Task: estimate the r2SCAN result for Re$_{\mathrm{Mg}}$ in B1 MgO (charge state -1).
Answer: isotropic on-site force constant of Re 24.6 eV/Å²